F substituting for N next to F substituting for N in wurtzite GaN in P63mc, no. 186 (charge +1, spin 1/2, about C1 symmetry, nucleus: Ga with 3 N at 1.97 to 1.99 Å and 1 Ga at 2.51 Å, 3.13 Å from the atom with the most spin) was studied in r2SCAN on HSE06 geometries (remark: this charge is never the stable one; the sign means little, as η is near 1), where its ⁶⁹Ga nuclear quadrupole coupling eQV_zz/h equals 19.7 MHz.